With PET-MAD-S 1.6 (machine-learned potential), we obtain for TiMoN2 (space group P3m1) (-4.5% biaxial strain in the (10-10) plane, other dimensions held) a strain energy per atom of 98.13 meV atom⁻¹ and a mean in-plane normal stress in the tension-positive convention of -38.96 GPa.
With PET-OMAD-S (machine-learned potential), we obtain for In₃AsSb₂ (space group #44) (+2.25% biaxial strain parallel to (001), zero out-of-plane strain) a strain energy per atom of 9.485 meV atom⁻¹ and a mean in-plane normal stress in the tension-positive convention of 1.970 GPa.
Calculations on Al₃P₂As (space group #156) (-3.6% axial strain in the [0001] direction) with GFN1-xTB (tight binding) yield a strain energy per atom of 10.19 meV atom⁻¹ and a tension-positive uniaxial stress of -4.202 GPa.
With MACE-MPA-0 (machine-learned potential), we obtain for In₃As₂Sb (space group #44) (-1% axial strain in the [100] direction) a strain energy per atom of 0.509 meV atom⁻¹ and a tension-positive uniaxial stress of -0.518 GPa.
Calculations on Al₃In₂N₅ (space group #160) (-1% biaxial strain parallel to (0001)) with PET-MAD-S 1.6+D3(BJ) (machine-learned potential) yield a strain energy per atom of 2.794 meV atom⁻¹ and a mean in-plane normal stress in the tension-positive convention of -3.835 GPa.
Calculations on NiPtO₄ (space group #12) (-1% biaxial strain parallel to (100)) with rev-vdW-DF2 yield a strain energy per atom of 2.750 meV atom⁻¹ and a mean in-plane normal stress in the tension-positive convention of -4.108 GPa.
Calculations on cubic barium titanate (space group #221) (-3% biaxial strain parallel to (001)) with PBEsol yield a strain energy per atom of 27.86 meV atom⁻¹ and a mean in-plane normal stress in the tension-positive convention of -12.45 GPa.
With LDA, we obtain for Mg₄SeTe₃ (space group #156) (-1.5% biaxial strain parallel to (0001), zero out-of-plane strain) a strain energy per atom of 4.224 meV atom⁻¹ and a mean in-plane normal stress in the tension-positive convention of -1.478 GPa.
Calculations on β-GaSe (space group P63/mmc) (+2.4% biaxial strain in the (0001) plane, other dimensions held) with PET-MAD-S 1.6+D3(BJ) (machine-learned potential) yield a strain energy per atom of 10.37 meV atom⁻¹ and a mean in-plane normal stress in the tension-positive convention of 2.676 GPa.
With PET-MAD-S 1.6 (machine-learned potential), we obtain for Al₈NiTiPt₂Co₄ (space group #44) (+1% biaxial strain parallel to (001)) a strain energy per atom of 2.173 meV atom⁻¹ and a mean in-plane normal stress in the tension-positive convention of 2.628 GPa.
Calculations on HfGe4SiN8 (space group R3m) (+0.8% biaxial strain in the (10-10) plane) with r²SCAN yield a strain energy per atom of 1.716 meV atom⁻¹ and a mean in-plane normal stress in the tension-positive convention of 3.683 GPa.
With non-SCC DFTB (tight binding), we obtain for orthorhombic tridymite (SiO2) (space group C2221) (-1% biaxial strain in the (001) plane) a strain energy per atom of 0.630 meV atom⁻¹ and a mean in-plane normal stress in the tension-positive convention of -0.725 GPa.
With Stillinger-Weber (force field), we obtain for Cd₈S₄Se₃Te (space group #6) (+1% axial strain in the [001] direction) a strain energy per atom of 0.744 meV atom⁻¹ and a tension-positive uniaxial stress of 0.897 GPa.
With PET-MAD-S 1.6 (machine-learned potential), we obtain for Sn₄Cu₃Au (space group #51) (+2% biaxial strain parallel to (001), zero out-of-plane strain) a strain energy per atom of 8.819 meV atom⁻¹ and a mean in-plane normal stress in the tension-positive convention of 3.391 GPa.
Calculations on a sheet of WSSe (+1.5% biaxial strain in its plane) with MS2 yield a strain energy per atom of 6.787 meV atom⁻¹ and a mean in-plane stress (σxx + σyy)/2 (negative in compression) of 2.418 N/m.
With GFN1-xTB (tight binding), we obtain for Al₂GaPAs₂ (space group #156) (-2.4% biaxial strain parallel to (0001)) a strain energy per atom of 11.70 meV atom⁻¹ and a mean in-plane normal stress in the tension-positive convention of -3.681 GPa.
With PET-MAD-S 1.6 (machine-learned potential), we obtain for CdI2-type rhodium ditelluride (+1.2% biaxial strain parallel to (0001)) a strain energy per atom of 1.305 meV atom⁻¹ and a mean in-plane normal stress in the tension-positive convention of 0.610 GPa.
Calculations on Al₃GaAs₄ (space group #38) (-2.4% biaxial strain parallel to (100)) with PET-MAD-S 1.6 (machine-learned potential) yield a strain energy per atom of 12.14 meV atom⁻¹ and a mean in-plane normal stress in the tension-positive convention of -3.637 GPa.
Calculations on zincblende hafnium nitride (-1% biaxial strain parallel to (110)) with PET-MAD-S 1.6 (machine-learned potential) yield a strain energy per atom of 2.125 meV atom⁻¹ and a mean in-plane normal stress in the tension-positive convention of -2.587 GPa.
With PET-OMat-S (machine-learned potential), we obtain for K2PtH6 (space group Fm-3m) (-1.2% biaxial strain in the (110) plane) a strain energy per atom of 0.432 meV atom⁻¹ and a mean in-plane normal stress in the tension-positive convention of -0.379 GPa.
Calculations on NiCoFe₂ (space group #123) (+1% biaxial strain parallel to (001), zero out-of-plane strain) with MACE-MPA-0 (machine-learned potential) yield a strain energy per atom of 2.828 meV atom⁻¹ and a mean in-plane normal stress in the tension-positive convention of 3.797 GPa.
With PET-OMAD-S (machine-learned potential), we obtain for chalcopyrite copper gallium telluride (space group #122) (+1.6% biaxial strain parallel to (001)) a strain energy per atom of 2.586 meV atom⁻¹ and a mean in-plane normal stress in the tension-positive convention of 0.957 GPa.
Calculations on BaSr2Sn3O9 (space group P4/mmm) (+2.4% uniaxial strain along [110]) with PET-OMAD-S (machine-learned potential) yield a strain energy per atom of 5.273 meV atom⁻¹ and a tension-positive uniaxial stress of 5.153 GPa.
Calculations on ThCr2Si2-type Co₂PrSi₂ (+0.8% biaxial strain parallel to (001)) with CHGNet 0.3.0 (machine-learned potential) yield a strain energy per atom of 0.757 meV atom⁻¹ and a mean in-plane normal stress in the tension-positive convention of 1.039 GPa.
Calculations on GeSi₂N₄ (space group #11) (+0.5% biaxial strain parallel to (100)) with PET-OMat-S (machine-learned potential) yield a strain energy per atom of 0.708 meV atom⁻¹ and a mean in-plane normal stress in the tension-positive convention of 2.044 GPa.
Calculations on Zn₆CdO₇ (space group #44) (+2.4% biaxial strain parallel to (010), zero out-of-plane strain) with PBEsol yield a strain energy per atom of 12.21 meV atom⁻¹ and a mean in-plane normal stress in the tension-positive convention of 6.575 GPa.
Calculations on ZnCdSe₂ (space group #160) (+2% biaxial strain parallel to (0001)) with Stillinger-Weber (force field) yield a strain energy per atom of 7.953 meV atom⁻¹ and a mean in-plane normal stress in the tension-positive convention of 2.489 GPa.
Calculations on ZrSi₂N₄ (space group #6) (+2% axial strain in the [100] direction) with PBE yield a strain energy per atom of 1.961 meV atom⁻¹ and a tension-positive uniaxial stress of 2.574 GPa.
Calculations on GaInCu₂O₄ (space group #164) (+2.4% biaxial strain parallel to (0001)) with PBE yield a strain energy per atom of 8.705 meV atom⁻¹ and a mean in-plane normal stress in the tension-positive convention of 4.356 GPa.
With PBEsol, we obtain for NdTaO4 (space group P2/c) (-1% biaxial strain in the (010) plane) (remark: doubtful) a strain energy per atom of 2.711 meV atom⁻¹.
Calculations on InGaN2 (space group P3m1) (+1.5% biaxial strain in the (0001) plane, other dimensions held) with GFN1-xTB (tight binding) yield a strain energy per atom of 3.839 meV atom⁻¹ and a mean in-plane normal stress in the tension-positive convention of 2.739 GPa.
With SevenNet-0 (machine-learned potential), we obtain for 10H-silicon carbide (space group #156) (-1% axial strain in the [0001] direction) a strain energy per atom of 1.271 meV atom⁻¹ and a tension-positive uniaxial stress of -3.891 GPa.